Calculated properties

amorphous oxide with a metal composition of In:Ga:Zn = 2:1:2, In atom (bonded to 5 O; to 6 O without the defect; 2.60 Å from the defect) at an O vacancy holding two H (charge 0; as two H on metals; the missing O was bonded to 2 In, 1 Ga and 1 Zn; nearest metals Zn at 1.9 Å, In at 2.2 Å, Ga at 2.3 Å, In at 2.6 Å and Zn at 3.1 Å)
functional: r2SCAN meta-GGA
remark: not checked against measurements; a learned potential made the glass; includes a lasting rearrangement of the glass; with the core hole its sign may differ
In 1s BE shift (initial state only) vs. mean In BE of the defect-free film: 0.03 eV
change in the atom's initial-state In 1s binding energy on introducing the defect: 0.31 eV

amorphous InGaZnO4 of low density (5.24 g/cm³), In atom (bonded to 5 O; 3.23 Å from the defect) at an O vacancy (charge +2; the missing O was bonded to 1 In, 1 Ga and 1 Zn; nearest metals Ga at 2.1 Å, In at 2.4 Å, Zn at 2.4 Å, Zn at 2.8 Å and In at 3.2 Å)
functional: r2SCAN meta-GGA
remark: not checked against measurements; a learned potential made the glass; without the cell's charged background, about 0.2 eV higher per unit of positive charge; with the core hole its sign may differ
In 1s BE shift (initial state only) vs. mean In BE of the defect-free film: 0.01 eV
change in the atom's initial-state In 1s binding energy on introducing the defect: 0.04 eV

amorphous oxide with a metal composition of In:Ga:Zn = 5:1:6, In atom (bonded to 5 O and 1 H; to 5 O without the defect; 2.23 Å from the defect) at an O vacancy holding two H (charge 0; as two H on metals; the missing O was bonded to 1 In and 3 Zn; nearest metals Zn at 1.9 Å, Zn at 1.9 Å, In at 2.1 Å, Zn at 2.2 Å and In at 3.6 Å)
functional: r2SCAN meta-GGA
remark: not checked against measurements; a learned potential made the glass; with the core hole its sign may differ
In 1s BE shift (initial state only) vs. mean In BE of the defect-free film: 0.21 eV
change in the atom's initial-state In 1s binding energy on introducing the defect: -0.13 eV

amorphous oxide with a metal composition of In:Ga:Zn = 5:1:3, In atom (with a share of the trapped electrons; neighbours O at 2.07, 2.18, 2.29 and 2.46 Å; nearest metal In at 2.87 Å; 3.53 Å from the defect) at interstitial H (charge -1; as a hydroxyl; nearest metals Zn at 2.6 Å, In at 2.8 Å, In at 2.9 Å, In at 3.1 Å and In at 3.1 Å)
functional: r2SCAN meta-GGA
remark: not checked against measurements; a learned potential made the glass; metals trap two of the electrons, and in HSE06 such forms are almost never as stable as charge +1; includes a lasting rearrangement of the glass; without the cell's charged background, about 0.2 eV higher per unit of positive charge; with the core hole its sign may differ
In 1s BE shift (initial state only) vs. mean In BE of the defect-free film: 0.41 eV
change in the atom's initial-state In 1s binding energy on introducing the defect: 0.16 eV

amorphous InGaO_x (In/Ga = 1/2), In atom (bonded to 5 O; to 6 O without the defect; 3.56 Å from the defect) at an O vacancy holding two H (charge 0; as two H on metals; the missing O was bonded to 4 Ga; nearest metals Ga at 1.6 Å, Ga at 2.1 Å, Ga at 2.3 Å, Ga at 2.3 Å and Ga at 3.2 Å)
functional: r2SCAN meta-GGA
remark: not checked against measurements; a learned potential made the glass; with the core hole its sign may differ
In 1s BE shift (initial state only) vs. mean In BE of the defect-free film: 0.23 eV
change in the atom's initial-state In 1s binding energy on introducing the defect: -0.13 eV

amorphous In-Zn oxide (In:Zn = 1:1), In atom (with a share of the trapped electrons; neighbours O at 2.12, 2.15, 2.20 and 2.33 Å; nearest metal In at 2.95 Å; 5.94 Å from the defect) at interstitial H (charge -1; as a hydroxyl; nearest metals Zn at 2.2 Å, Zn at 2.4 Å, In at 2.6 Å, In at 2.6 Å and In at 2.7 Å)
functional: r2SCAN meta-GGA
remark: not checked against measurements; a learned potential made the glass; metals trap two of the electrons, and in HSE06 such forms are almost never as stable as charge +1; includes a lasting rearrangement of the glass; without the cell's charged background, about 0.2 eV higher per unit of positive charge; with the core hole its sign may differ
In 1s BE shift (initial state only) vs. mean In BE of the defect-free film: 0.47 eV
change in the atom's initial-state In 1s binding energy on introducing the defect: 0.49 eV

amorphous InZnO_x (In/Zn = 1/3), In atom (bonded to 6 O; 3.66 Å from the defect) at interstitial H (charge -1; as H on metal; nearest metals Zn at 1.7 Å, Zn at 1.7 Å, Zn at 2.9 Å, In at 2.9 Å and Zn at 3.1 Å)
functional: r2SCAN meta-GGA
remark: not checked against measurements; a learned potential made the glass; usually not the lowest form at this charge; without the cell's charged background, about 0.2 eV higher per unit of positive charge; with the core hole its sign may differ
In 1s BE shift (initial state only) vs. mean In BE of the defect-free film: 0.31 eV
change in the atom's initial-state In 1s binding energy on introducing the defect: -0.02 eV

amorphous oxide with a metal composition of In:Ga:Zn = 1:3:2, In atom (bonded to 5 O; to 6 O without the defect; 2.23 Å from the defect) at an O vacancy (charge +2; the missing O was bonded to 1 In, 1 Ga and 1 Zn; nearest metals In at 2.2 Å, Ga at 2.5 Å, Zn at 2.7 Å, Zn at 3.0 Å and Ga at 3.8 Å)
functional: r2SCAN meta-GGA
remark: not checked against measurements; a learned potential made the glass; includes a lasting rearrangement of the glass; without the cell's charged background, about 0.2 eV higher per unit of positive charge; with the core hole its sign may differ
In 1s BE shift (initial state only) vs. mean In BE of the defect-free film: 0.23 eV
change in the atom's initial-state In 1s binding energy on introducing the defect: 0.26 eV

amorphous oxide with a metal composition of In:Ga:Zn = 2:1:1, In atom (with a share of the trapped electrons; neighbours O at 2.04, 2.08, 2.20 and 2.22 Å; nearest metal Zn at 2.64 Å; 2.11 Å from the defect) at an O vacancy (charge 0; the missing O was bonded to 3 In and 1 Zn; nearest metals Zn at 1.7 Å, In at 2.1 Å, In at 2.1 Å, In at 2.6 Å and In at 3.5 Å)
functional: r2SCAN meta-GGA
remark: not checked against measurements; a learned potential made the glass; with the core hole its sign may differ
In 1s BE shift (initial state only) vs. mean In BE of the defect-free film: 0.22 eV
change in the atom's initial-state In 1s binding energy on introducing the defect: -0.05 eV

amorphous oxide with a metal composition of In:Ga:Zn = 1:1:2, In atom (bonded to 5 O; 2.46 Å from the defect) at interstitial H (charge -1; as a hydroxyl; nearest metals Zn at 2.3 Å, In at 2.5 Å, In at 2.8 Å, Zn at 2.8 Å and Ga at 3.1 Å)
functional: r2SCAN meta-GGA
remark: not checked against measurements; a learned potential made the glass; it may ionize in a larger cell; metals trap two of the electrons, and in HSE06 such forms are almost never as stable as charge +1; includes a lasting rearrangement of the glass; without the cell's charged background, about 0.2 eV higher per unit of positive charge; with the core hole its sign may differ
In 1s BE shift (initial state only) vs. mean In BE of the defect-free film: 0.32 eV
change in the atom's initial-state In 1s binding energy on introducing the defect: 0.24 eV

amorphous InGaO_x (In/Ga = 3/1), In atom (neighbours O at 2.06, 2.26, 2.30, 2.37 and 2.40 Å; H at 1.73 Å; nearest metal Ga at 2.94 Å; 1.73 Å from the defect) at an O vacancy holding one H (charge +1; as H on metal; the missing O was bonded to 4 In; nearest metals In at 2.1 Å, In at 2.2 Å, In at 2.3 Å, In at 3.0 Å and Ga at 3.3 Å)
functional: r2SCAN meta-GGA
remark: not checked against measurements; a learned potential made the glass; without the cell's charged background, about 0.2 eV higher per unit of positive charge; with the core hole its sign may differ
In 1s BE shift (initial state only) vs. mean In BE of the defect-free film: 0.64 eV
change in the atom's initial-state In 1s binding energy on introducing the defect: 0.50 eV

amorphous InZnO_x (In/Zn = 2/1), In atom (bonded to 4 O and 1 H; to 5 O without the defect; 1.88 Å from the defect) at an O vacancy holding two H (charge 0; as two H on metals; the missing O was bonded to 2 In and 2 Zn; nearest metals In at 2.1 Å, Zn at 2.2 Å, Zn at 2.3 Å, In at 2.3 Å and Zn at 3.3 Å)
functional: r2SCAN meta-GGA
remark: not checked against measurements; a learned potential made the glass; with the core hole its sign may differ
In 1s BE shift (initial state only) vs. mean In BE of the defect-free film: 0.12 eV
change in the atom's initial-state In 1s binding energy on introducing the defect: 0.26 eV

amorphous oxide with a metal composition of In:Ga:Zn = 3:2:1, In atom (bonded to 6 O; 3.74 Å from the defect) at an O vacancy holding one H (charge -1; as H on metal; the missing O was bonded to 2 In, 1 Ga and 1 Zn; nearest metals Ga at 2.1 Å, In at 2.1 Å, Zn at 2.4 Å, In at 2.5 Å and In at 3.6 Å)
functional: r2SCAN meta-GGA
remark: not checked against measurements; a learned potential made the glass; metals trap two of the electrons, and in HSE06 such forms are almost never as stable as charge +1; includes a lasting rearrangement of the glass; without the cell's charged background, about 0.2 eV higher per unit of positive charge; with the core hole its sign may differ
In 1s BE shift (initial state only) vs. mean In BE of the defect-free film: -0.50 eV
change in the atom's initial-state In 1s binding energy on introducing the defect: -0.17 eV

amorphous oxide with a metal composition of In:Ga:Zn = 10:1:1, In atom (bonded to 5 O and 1 H; to 5 O without the defect; 1.99 Å from the defect) at an O vacancy holding one H (charge -1; as H on metal; the missing O was bonded to 4 In; nearest metals In at 2.2 Å, In at 2.4 Å, In at 2.5 Å, In at 2.6 Å and In at 2.6 Å)
functional: r2SCAN meta-GGA
remark: not checked against measurements; a learned potential made the glass; it may ionize in a larger cell; metals trap two of the electrons, and in HSE06 such forms are almost never as stable as charge +1; without the cell's charged background, about 0.2 eV higher per unit of positive charge; with the core hole its sign may differ
In 1s BE shift (initial state only) vs. mean In BE of the defect-free film: 0.19 eV
change in the atom's initial-state In 1s binding energy on introducing the defect: 0.39 eV

amorphous In-Ga oxide (In:Ga = 1:1), In atom (bonded to 7 O; 3.96 Å from the defect) at an O vacancy (charge 0; the missing O was bonded to 1 In and 2 Ga; nearest metals Ga at 1.4 Å, Ga at 1.6 Å, In at 2.6 Å, In at 3.8 Å and In at 3.9 Å)
functional: r2SCAN meta-GGA
remark: not checked against measurements; a learned potential made the glass; with the core hole its sign may differ
In 1s BE shift (initial state only) vs. mean In BE of the defect-free film: 0.03 eV
change in the atom's initial-state In 1s binding energy on introducing the defect: -0.19 eV

amorphous oxide with a metal composition of In:Ga:Zn = 2:3:1, In atom (neighbours O at 2.07, 2.10, 2.13, 2.15, 2.27 and 2.53 Å; nearest metal Zn at 3.10 Å), defect-free, quenched sample 1
functional: r2SCAN meta-GGA
remark: not checked against measurements; a learned potential made the glass
In 1s BE shift (initial state only) vs. mean In BE of the defect-free film: -0.51 eV